{"formula": "monoclinic HfO₂", "sg": "P2₁/c, #14", "case": "oxygen divacancy (V_O–V_O), ground-state structure at each charge state q", "xc": "DFT-HSE06", "remark": "the pair may not be bound; not checked against measurements", "change in formation energy at a hydrostatic volume change of -1.5% (charge +4, Fermi level at the valence band top) [meV]": 106, "change in formation energy at a hydrostatic volume change of +1.5% (charge +4, Fermi level at the valence band top) [meV]": -179, "change in formation energy at -2% biaxial strain in the (001) plane (charge +4, Fermi level at the valence band top) [meV]": -373, "change in formation energy at +2% biaxial strain in the (001) plane (charge +4, Fermi level at the valence band top) [meV]": -127, "change in formation energy at -1% strain under uniaxial stress along [100] (charge +4, Fermi level at the valence band top) [meV]": -70, "change in formation energy at +1% strain under uniaxial stress along [100] (charge +4, Fermi level at the valence band top) [meV]": 45}